Simulation summary

At the PBEsol level, CuRh2O4 in Fd-3m (remark: doubtful) shows an E_f of -0.76 eV atom⁻¹. According to r2SCAN+D4, ordered Mg0.5Zn0.5O in P4/mmm has an average volume per atom of 9.4 Å³/atom. According to HSE06@PBE, Hf2ZnHgO6 in R3 has a calculated VBM–CBM gap of 3.35 eV. According to PBEsol, In2GaSn3 in I-4m2 has a N(E) within ~0.4 eV of EF of 0.581 states/eV per atom. At the PBE+D3(BJ) level, the V_{As} (q = 0) defect in B3 AlAs (32-atom host supercell) (remark: doubtful) shows a total spin magnetic moment of the cell of 0.324 μ_B and a maximum local spin moment of 0.013 μ_B. At the PBEsol level, a neutral W vacancy in TaWN2 in P3m1 (under -1.2% of biaxial strain in the (0001) plane, 36-atom cell) shows an average outward breathing displacement of the defect's nearest neighbours of 0.048 Å and a max. displacement of host atoms of 0.115 Å. According to PBE+D3, the As_{Se} defect (site 3 of 3) in In2Ga2Se3Te in P3m1 (1 out of 12) (remark: doubtful: it includes the strain energy of another functional's geometry) has a substitutional energy of 1.43 eV. According to PBE, the Ta_{Zr} (q = 0) defect in ZrTaC2 in P4/mmm (32-atom host supercell) has an average outward breathing displacement of the defect's nearest neighbours of -0.045 Å and a max. displacement of host atoms of 0.048 Å. According to r²SCAN, ordered Sn0.2Si0.7Ge0.1 in Cm has a density of 3.662 g cm⁻³, an average distance from each atom to its closest neighbor of 2.402 Å, an a of 13.34 Å, a cell parameter along the b axis of 4.012 Å, a lattice parameter c of 9.842 Å and a lattice parameter β (conventional cell) of 119.3 °. According to PBEsol, the (001) facet of Pt2Mo-type VNi2 (15.0 Å slab) has a N(E) within ~0.2 eV of EF of 1.087 states/eV per atom. At the PBE+D4 level, a sheet of BiSbTe3 in P2/m (2 layers) shows an electron affinity of 4.34 eV. At the LDA (VWN) level, the (110) facet of Cu in Fm-3m (6.3 Å slab) (remark: doubtful: it includes the strain energy of another functional's geometry) shows a surface energy σ of 2.08 J/m². Experimentally, Cu (Fm-3m) has a mean surface energy of 1.65 J/m² (solid-vapour). At the LAK level, an atomically thin sheet of PbS shows an electron affinity of 2.76 eV. At the PBEsol+D3(BJ) level, a (001) film of RbF (about 11 Å thick, with K for the outermost Rb) (remark: doubtful) shows a calculated VBM–CBM gap of 5.72 eV. At the PBE level, an atomically thin sheet of WSSe in P3m1 (N = 3 layers) (remark: doubtful) shows an electron affinity of 3.91 eV. At the r²SCAN level, the (11-20) facet of VGe2Sb in R3m (3.6 Å slab) shows an electron affinity of 4.53 eV.